According to r²SCAN+rVV10, HfCl4 adsorbed on a full inhibitor layer of butanal (bound by butanal → C4H7O* + ½ H2; 4.0 per nm²), less one molecule per cell, on clean (110) surface of tungsten (supercell area of 1.48 nm²) has a d$_{min}$(Cl_molecule–W_surface) of 2.50 Å, a minimum interatomic distance between Hf of the adsorbed molecule and O of the inhibitor layer of 2.04 Å, a height of the precursor Hf atom above the topmost heavy atom of the undisturbed layer of -1.7 Å and a q$_{Bader}$ of the adsorbed molecule of -0.27 e.